DFT results

When HfZrTiGeO8 [I-4] (under uniaxial strain of +0.75% in the [001] direction) is calculated with PET-MAD-S 1.6 (machine-learned potential), the energy difference ΔE with respect to the unstrained lattice is 0.559 meV/atom and the σ_uniaxial (tensile > 0) is 2.143 GPa.

We ran PBEsol+D3(BJ) on In3GaN4 [P3m1] (+1.5% biaxial strain in the (0001) plane) and found that its energy difference ΔE with respect to the unstrained lattice is 5.059 meV/atom and its average in-plane normal stress (+ tensile, − compressive) is 3.995 GPa.